Calculated properties

calcite-type ZnCO$_3$ by r2SCAN => theoretical band gap 4.34 eV